According to HISS, gold on a lattice site (AuC) in diamond (C) (total magnetic moment 3 μB for q = 0 and 2 μB for q = -1) (remark: such values missed their lab check) has a relaxation energy (charge 0, from the geometry of charge -1) of 0.22 eV, a Huang Rhys factor (charge 0, from the geometry of charge -1) of 7.4, an effective phonon energy (charge 0, along the 0/-1 configuration coordinate) of 30 meV, a relaxation energy (charge -1, from the geometry of charge 0) of 0.17 eV, a Huang Rhys factor (charge -1, from the geometry of charge 0) of 5.9 and an effective phonon energy (charge -1, along the 0/-1 configuration coordinate) of 28 meV.
According to DFT (r2SCAN), a vacancy of O next to a vacancy of O in HfZrO4 [Pc] (on the O site with 2 Hf + 1 Zr neighbours at a mean 2.11 Å and the O site with 2 Hf + 2 Zr neighbours at a mean 2.19 Å, net spin 0 μB at charge +2 and 1 μB at charge +1) (remark: a lower electronic state was found; such values missed their lab check) has a relaxation energy (charge +2, from the geometry of charge +1) of 1.12 eV, a Huang Rhys factor (charge +2, from the geometry of charge +1) of 40, an effective phonon energy (charge +2, along the +2/+1 configuration coordinate) of 23 meV, a relaxation energy (charge +1, from the geometry of charge +2) of 1.11 eV, a Huang Rhys factor (charge +1, from the geometry of charge +2) of 39 and an effective phonon energy (charge +1, along the +2/+1 configuration coordinate) of 23 meV.
According to HISS, the vacancy–magnesium complex (VIn–MgIn) in bixbyite In₂O₃ (first In site 6-coordinate by O, mean 2.18 Å, second In site 6-coordinate by O, mean 2.19 Å, spin-only moments 0 μB (charge -2) and 1 μB (charge -3), charge -2 in a higher-lying local minimum) (remark: one charge is never the lowest (negative U); a lower electronic state was found; the pair isn't bound at some charges; such values missed their lab check) has a relaxation energy (charge -2, from the geometry of charge -3) of 3.43 eV.
At the DD-r²SCAN level, the hydrogen–tin complex (Hᵢ–Sn_Hf) in baddeleyite-type HfO₂ (total spin moment of 0 μB in the -1 charge state and 1 μB in the -2 charge state, with a metastable structure in the -1 charge state) (remark: one charge is never the lowest (negative U); the pair isn't bound at some charges; from an extrapolated curve; such values missed their lab check) shows a relaxation energy (charge -2, from the geometry of charge -1) of 1.23 eV and a Huang Rhys factor (charge -2, from the geometry of charge -1) of 31.
At the hybrid DFT (HSE06) level, an iridium dopant on a zirconium site (IrZr) in monoclinic ZrO₂ [P2₁/c] (total magnetic moment 3 μB for q = +2 and 2 μB for q = +1) (remark: the spin is unsure; such values missed their lab check) shows a relaxation energy (charge +2, from the geometry of charge +1) of 0.81 eV, a Huang Rhys factor (charge +2, from the geometry of charge +1) of 16, an effective phonon energy (charge +2, along the +2/+1 configuration coordinate) of 43 meV, a relaxation energy (charge +1, from the geometry of charge +2) of 0.88 eV, a Huang Rhys factor (charge +1, from the geometry of charge +2) of 18 and an effective phonon energy (charge +1, along the +2/+1 configuration coordinate) of 41 meV.
At the HISS level, a sulfur dopant on an oxygen site (SO) in cassiterite (SnO₂) (total magnetic moment 1 μB for q = +1 and 0 μB for q = 0) (remark: one charge is never the lowest (negative U); such values missed their lab check) shows a relaxation energy (charge +1, from the geometry of charge 0) of 0.94 eV, a Huang Rhys factor (charge +1, from the geometry of charge 0) of 28, an effective phonon energy (charge +1, along the +1/0 configuration coordinate) of 27 meV, a relaxation energy (charge 0, from the geometry of charge +1) of 0.94 eV, a Huang Rhys factor (charge 0, from the geometry of charge +1) of 29 and an effective phonon energy (charge 0, along the +1/0 configuration coordinate) of 25 meV.
According to HISS, the fluorine–fluorine complex (Fᵢ–F_O) in ZnGaInO₄ [P2/m] (ordered cations, at the O site with nearest neighbours 2 Ga + 2 Zn (d_avg = 1.99 Å), spin moment 1 μB in the +1 charge state and 0 μB in the 0 charge state) (remark: such values missed their lab check) has a relaxation energy (charge +1, from the geometry of charge 0) of 1.23 eV, a Huang Rhys factor (charge +1, from the geometry of charge 0) of 45, an effective phonon energy (charge +1, along the +1/0 configuration coordinate) of 24 meV, a relaxation energy (charge 0, from the geometry of charge +1) of 1.85 eV, a Huang Rhys factor (charge 0, from the geometry of charge +1) of 50 and an effective phonon energy (charge 0, along the +1/0 configuration coordinate) of 34 meV.
At the DD-r²SCAN level, O on N's site next to interstitial H in wurtzite AlN [P63mc] (net spin 1 μB at charge +1 and 0 μB at charge 0) (remark: one charge is never the lowest (negative U); such values missed their lab check) shows a relaxation energy (charge +1, from the geometry of charge 0) of 1.31 eV, a Huang Rhys factor (charge +1, from the geometry of charge 0) of 19, an effective phonon energy (charge +1, along the +1/0 configuration coordinate) of 63 meV, a relaxation energy (charge 0, from the geometry of charge +1) of 1.70 eV, a Huang Rhys factor (charge 0, from the geometry of charge +1) of 22 and an effective phonon energy (charge 0, along the +1/0 configuration coordinate) of 75 meV.